formula, space group, functional, formation energy [eV per atom], observed
tetragonal ordered Mg₀.₅Zn₀.₅Cu, No. 123, r2SCAN+SOC, -0.07, -
cubic calcia (CaO), No. 216, PBEsol+D3(BJ), -3.01, "CaO (cubic, Fm-3m): formation enthalpy -635.1 kJ/mol (298 K)"